| formula | case | theory | remark | result |
|---|---|---|---|---|
| wurtzite GaN with Sr on 8.33% of the cation sites and Ti on 8.33% of the cation sites | stress-free, one quasi-random Ga40Sr4Ti4N48 cell, single domain | r²SCAN | the same calculation in r2SCAN+rVV10 missed its lab check | d33 3.6 pm/V; d31 -1.6 pm/V; d15 -3.7 pm/V; thin-film piezoelectric coefficient d33,f along c, substrate-clamped 2.57 pm/V |
| Y,Ti-codoped t-ZrO2 (P42/nmc) with 6.25% Y and 3.12% Ti on the cation sublattice and 1.56% of O sites vacant for charge compensation | 0 GPa, Zr29Y2TiO63 quasirandom supercell, single configuration | HSE06 | not checked against measurements | theoretical Eg (counting any defect levels) 5.39 eV |